Calculations on Ru3Al2B2 (Cmmm) (geometry optimized at the r²SCAN level, axis convention c < a < b) with GGA-PBEsol yield a mean Fermi velocity of 4.53 ×10⁵ m/s. With HSE06, we obtain for B2 LiPd (structure optimized with r2SCAN) a mean Fermi velocity of 12.8 ×10⁵ m/s. Calculations on Re3Ge7 (Cmcm) (structure optimized with r2SCAN, axes chosen so that c > b > a) with r2SCAN with spin–orbit coupling yield a mean Fermi velocity of 2.46 ×10⁵ m/s. With GGA-PBEsol, we obtain for Sc2Rh5GaB2 (P4/mbm) (structure optimized with r2SCAN) a mean Fermi velocity of 3.74 ×10⁵ m/s. With GGA-PBEsol, we obtain for ScCu2 (I4/mmm) (r2SCAN structure) a mean Fermi velocity of 5.87 ×10⁵ m/s. With LAK, we obtain for Mg (Im-3m) (r2SCAN structure) (remark: the lattice has imaginary phonons at 295 K in one or more functionals) a mean Fermi velocity of 12.8 ×10⁵ m/s. Calculations on Li3Pb (Fm-3m) (structure optimized with r2SCAN) with r²SCAN yield a mean Fermi velocity of 8.95 ×10⁵ m/s. Calculations on ditungsten nitride (I4_1/amd) (structure optimized with r2SCAN) with r2SCAN with spin–orbit coupling (remark: the lattice has imaginary phonons at 295 K in one or more functionals) yield a mean Fermi velocity of 5.05 ×10⁵ m/s.